optB88-vdW predicts that a (110)-oriented monoclinic Ga3AuRh surface in C2/m (slab thickness = 13.1 Å) has a density of states within about 0.2 eV of the Fermi energy of 0.343 states/eV per atom. DFT-r2SCAN predicts that a (10-10)-oriented trigonal PdCo surface in P-3m1 (slab thickness = 4.6 Å) has a density of states within about 0.2 eV of the Fermi energy of 1.071 states/eV per atom, an electron spin polarization in an energy window around E_F of -56.11 % and a largest local spin magnetic moment μ_spin of 2.146 μB. DFT-PBEsol gives a Cu-on-Pd substitution in cubic InPd4Sr in F-43m (on 1 of 16 sublattice sites) a substitution energy of 0.27 eV. HSE03 predicts that monoclinic Pd16Ta2Ti9 in Cm (closely spaced dopants) (remark: doubtful: it includes the strain energy of another functional's geometry) has a pairwise interaction energy ΔE_int (positive = repulsive) of -0.524 eV. DFT-r2SCAN gives a (0001) film of Sn4AuPt2 (≈9-Å-thick layer with the outermost Sn substituted by Si, indices in the ordered crystal's lattice basis) (remark: doubtful) a density of states within about 0.2 eV of the Fermi energy of 0.518 states/eV per atom. DFT-PBEsol predicts that the (110) surface of W8Cr in I4/mmm (13.2 Å film) has a surface formation energy of 3.50 J m⁻². DFT-r2SCAN gives PdAg4Sn in C2/m a density of states within about 0.2 eV of the Fermi energy of 0.298 states/eV per atom. B1WC gives a Rb-on-Cs substitution in tetragonal Cs2SbOF5 in I4mm (on 1 of 8 sublattice sites) a theoretical largest energy gap near the Fermi level of 4.951 eV and a theoretical E_gap (HOMO-LUMO) of 4.951 eV. r²SCAN+D3(BJ) gives I substituting for Te (6-fold site) in Sb8Te3 in C2/m (1 in 9) an a-axis length of 7.523 Å, a lattice constant b of 4.338 Å, a cell parameter along the c axis of 21.49 Å, a mean distance between the dopant and its 6 nearest neighbours of 3.314 Å and a change in average atomic volume of 0.773 %. r²SCAN+D3(BJ) predicts that As substituting for Se (site 1 of 7) in Pt4Se7Te in P3m1 (1 in 21) has a density of states within about 0.4 eV of the Fermi energy of 0.232 states/eV per atom. DFT-PBEsol gives a (100)-oriented tetragonal Rh2Mg2Sr surface in P4/mbm (slab thickness = 7.8 Å) a WF of 3.84 eV. DFT-HSE06 predicts that the (100) surface of AcZn2VN4 in I-42m (10.7 Å film) has a surface formation energy of 1.27 J m⁻².